PBE gives Fe8Co7Ni (P4/mmm, no. 123) (-1% equibiaxial strain in (001)) (remark: doubtful) an average DOS within approximately ±0.4 eV of the Fermi level of 0.828 states/eV per atom and a near-EF spin polarization of -64.85 %.